Calculated properties

Calculations on Sr3Pb2Ti6SnO18 (space group #38) with SCAN yield a net magnetic moment of 0.00 μB/atom.

Calculations on La5Bi2O6 (space group I4/mmm) with r2SCAN meta-GGA yield a formation energy of -3.04 eV/atom.

Calculations on ordered Mg0.5Cd0.5Te (space group #160) with r²SCAN+rVV10 yield a formation energy of -0.77 eV/atom.

With r2SCAN meta-GGA, we obtain for the CaLa3Rh4O14 (10-11) surface (space group #166) a surface energy of 1.01 J/m2.